{"compound": "GaPtLaN", "space_group": "P4/nmm, No. 129", "method": "PET-OMAD-S (machine-learned potential)", "stiffness matrix element C44 [GPa]": 39.71, "Poisson's ratio (Hill)": 0.402, "polycrystalline longitudinal sound velocity [km s⁻¹]": 4.202, "v_t (polycrystal) [km s⁻¹]": 1.704, "elastic-constant Debye temperature T_D [K]": 221.6}
{"compound": "ordered Cd₀.₆₂₅Zn₀.₃₇₅Se₀.₅Te₀.₅", "space_group": "R3m, No. 160", "method": "MACE-MPA-0 (machine-learned potential)", "stiffness matrix element C44 [GPa]": 12.52, "Poisson's ratio (Hill)": 0.339, "polycrystalline longitudinal sound velocity [km s⁻¹]": 3.371, "v_t (polycrystal) [km s⁻¹]": 1.663, "elastic-constant Debye temperature T_D [K]": 177.1}
{"compound": "PdSc₂Si₂", "space_group": "P4/mbm, No. 127", "method": "PET-OMAD-S (machine-learned potential)", "stiffness matrix element C44 [GPa]": 88.56, "Poisson's ratio (Hill)": 0.231, "polycrystalline longitudinal sound velocity [km s⁻¹]": 6.475, "v_t (polycrystal) [km s⁻¹]": 3.829, "elastic-constant Debye temperature T_D [K]": 495.9}
{"compound": "ordered Cs₁.₅K₀.₅Te", "space_group": "P-4m2, No. 115", "method": "PET-OMAD-S (machine-learned potential)", "stiffness matrix element C44 [GPa]": 3.49, "Poisson's ratio (Hill)": 0.347, "polycrystalline longitudinal sound velocity [km s⁻¹]": 2.156, "v_t (polycrystal) [km s⁻¹]": 1.043, "elastic-constant Debye temperature T_D [K]": 92.50}
{"compound": "ordered Cd₁.₅Zn₀.₅In", "space_group": "P4/mmm, No. 123", "method": "PET-OMat-S (machine-learned potential)", "remark": "doubtful: it relaxed to a cell whose proportions differ from the given one's by over 8%", "stiffness matrix element C44 [GPa]": 4.01, "Poisson's ratio (Hill)": 0.467, "polycrystalline longitudinal sound velocity [km s⁻¹]": 2.307, "v_t (polycrystal) [km s⁻¹]": 0.576, "elastic-constant Debye temperature T_D [K]": 68.49}
{"compound": "Ni₅Nb", "space_group": "P-62m, No. 189", "method": "PET-OMat-S (machine-learned potential)", "stiffness matrix element C44 [GPa]": 64.11, "Poisson's ratio (Hill)": 0.355, "polycrystalline longitudinal sound velocity [km s⁻¹]": 5.712, "v_t (polycrystal) [km s⁻¹]": 2.711, "elastic-constant Debye temperature T_D [K]": 398.1}
{"compound": "LuSi₂TaO₈", "space_group": "I-4, No. 82", "method": "PET-OMAD-S (machine-learned potential)", "stiffness matrix element C44 [GPa]": 81.11, "Poisson's ratio (Hill)": 0.300, "polycrystalline longitudinal sound velocity [km s⁻¹]": 6.734, "v_t (polycrystal) [km s⁻¹]": 3.602, "elastic-constant Debye temperature T_D [K]": 561.1}
{"compound": "ordered Cs₀.₅Rb₀.₅KSe", "space_group": "P4mm, No. 99", "method": "PET-MAD-S 1.6 (machine-learned potential)", "stiffness matrix element C44 [GPa]": 6.25, "Poisson's ratio (Hill)": 0.293, "polycrystalline longitudinal sound velocity [km s⁻¹]": 2.766, "v_t (polycrystal) [km s⁻¹]": 1.497, "elastic-constant Debye temperature T_D [K]": 147.2}
{"compound": "BiInTe₂", "space_group": "R-3m, No. 166", "method": "rev-vdW-DF2", "stiffness matrix element C44 [GPa]": 33.86, "Poisson's ratio (Hill)": 0.228, "polycrystalline longitudinal sound velocity [km s⁻¹]": 2.920, "v_t (polycrystal) [km s⁻¹]": 1.733, "elastic-constant Debye temperature T_D [K]": 175.1}
{"compound": "GaYF₆", "space_group": "R-3, No. 148", "method": "PET-MAD-S 1.6 (machine-learned potential)", "stiffness matrix element C44 [GPa]": 40.65, "Poisson's ratio (Hill)": -0.003, "polycrystalline longitudinal sound velocity [km s⁻¹]": 3.467, "v_t (polycrystal) [km s⁻¹]": 2.455, "elastic-constant Debye temperature T_D [K]": 324.4}
{"compound": "Ga₂Cu₂ScMg", "space_group": "P-3m1, No. 164", "method": "PET-OMAD-S (machine-learned potential)", "stiffness matrix element C44 [GPa]": 36.29, "Poisson's ratio (Hill)": 0.251, "polycrystalline longitudinal sound velocity [km s⁻¹]": 4.953, "v_t (polycrystal) [km s⁻¹]": 2.854, "elastic-constant Debye temperature T_D [K]": 376.9}
{"compound": "ordered In₀.₄Ga₀.₆N", "space_group": "I-4m2, No. 119", "method": "GFN1-xTB (tight binding)", "stiffness matrix element C44 [GPa]": 52.91, "Poisson's ratio (Hill)": 0.298, "calculated Vickers hardness (empirical relation) [GPa]": 6.347, "polycrystalline longitudinal sound velocity [km s⁻¹]": 4.995, "v_t (polycrystal) [km s⁻¹]": 2.680, "elastic-constant Debye temperature T_D [K]": 365.9}
{"compound": "In3AlAs2Bi2", "space_group": "P3m1", "method": "PET-OMat-S (machine-learned potential)", "stiffness matrix element C44 [GPa]": 15.77, "Poisson's ratio (Hill)": 0.328, "polycrystalline longitudinal sound velocity [km s⁻¹]": 3.132, "v_t (polycrystal) [km s⁻¹]": 1.584, "elastic-constant Debye temperature T_D [K]": 164.8}
{"compound": "Lu₃GeS₂", "space_group": "P-3m1, No. 164", "method": "PET-OMAD-S (machine-learned potential)", "stiffness matrix element C44 [GPa]": 56.95, "Poisson's ratio (Hill)": 0.349, "polycrystalline longitudinal sound velocity [km s⁻¹]": 3.268, "v_t (polycrystal) [km s⁻¹]": 1.574, "elastic-constant Debye temperature T_D [K]": 193.3}
{"compound": "ordered Cd₀.₅Zn₀.₅PbAs₂", "space_group": "I-4, No. 82", "method": "PET-OMAD-S (machine-learned potential)", "stiffness matrix element C44 [GPa]": 27.01, "Poisson's ratio (Hill)": 0.313, "polycrystalline longitudinal sound velocity [km s⁻¹]": 3.363, "v_t (polycrystal) [km s⁻¹]": 1.754, "elastic-constant Debye temperature T_D [K]": 192.8}
{"compound": "ordered RuGe₀.₅Si₀.₅", "space_group": "Fm-3m, No. 225", "method": "PBEsol", "stiffness matrix element C44 [GPa]": 71.28, "Poisson's ratio (Hill)": 0.325, "polycrystalline longitudinal sound velocity [km s⁻¹]": 6.365, "v_t (polycrystal) [km s⁻¹]": 3.240, "elastic-constant Debye temperature T_D [K]": 460.5}
{"compound": "Mo₂H", "space_group": "I4₁/amd, No. 141", "method": "PET-MAD-S 1.6 (machine-learned potential)", "stiffness matrix element C44 [GPa]": 51.63, "Poisson's ratio (Hill)": 0.357, "polycrystalline longitudinal sound velocity [km s⁻¹]": 5.536, "v_t (polycrystal) [km s⁻¹]": 2.609, "elastic-constant Debye temperature T_D [K]": 390.7}
{"compound": "SrAl2P2", "space_group": "R-3m", "method": "PBEsol", "stiffness matrix element C44 [GPa]": 42.13, "Poisson's ratio (Hill)": 0.235, "polycrystalline longitudinal sound velocity [km s⁻¹]": 6.441, "v_t (polycrystal) [km s⁻¹]": 3.793, "elastic-constant Debye temperature T_D [K]": 444.1}
{"compound": "TiVSi", "space_group": "I4/mmm, No. 139", "method": "MACE-MPA-0 (machine-learned potential)", "stiffness matrix element C44 [GPa]": 89.82, "Poisson's ratio (Hill)": 0.290}
{"compound": "Al₃In₃P₂Sb₄", "space_group": "P3m1, No. 156", "method": "PBEsol", "stiffness matrix element C44 [GPa]": 21.66, "Poisson's ratio (Hill)": 0.291, "calculated Vickers hardness (empirical relation) [GPa]": 3.987, "polycrystalline longitudinal sound velocity [km s⁻¹]": 4.366, "v_t (polycrystal) [km s⁻¹]": 2.370, "elastic-constant Debye temperature T_D [K]": 257.2}
{"compound": "Co₇Rh", "space_group": "Fm-3m, No. 225", "method": "PBEsol", "stiffness matrix element C44 [GPa]": 163.9, "maximum local spin moment [μB]": 1.823, "Poisson's ratio (Hill)": 0.288, "polycrystalline longitudinal sound velocity [km s⁻¹]": 6.328, "v_t (polycrystal) [km s⁻¹]": 3.455, "elastic-constant Debye temperature T_D [K]": 516.7}
{"compound": "Mo₃TiC₂N₂", "space_group": "P-3m1, No. 164", "method": "MACE-MPA-0 (machine-learned potential)", "stiffness matrix element C44 [GPa]": 76.59, "Poisson's ratio (Hill)": 0.349, "polycrystalline longitudinal sound velocity [km s⁻¹]": 7.914, "v_t (polycrystal) [km s⁻¹]": 3.808, "elastic-constant Debye temperature T_D [K]": 584.8}
{"compound": "SnGaPt₄", "space_group": "P4/mmm, No. 123", "method": "MACE-MPA-0 (machine-learned potential)", "stiffness matrix element C44 [GPa]": 40.80, "Poisson's ratio (Hill)": 0.390}
{"compound": "LiSrSi", "space_group": "P6₃/mmc, No. 194", "method": "PET-OMat-S (machine-learned potential)", "stiffness matrix element C44 [GPa]": 21.17, "Poisson's ratio (Hill)": 0.231, "polycrystalline longitudinal sound velocity [km s⁻¹]": 4.556, "v_t (polycrystal) [km s⁻¹]": 2.695, "elastic-constant Debye temperature T_D [K]": 304.5}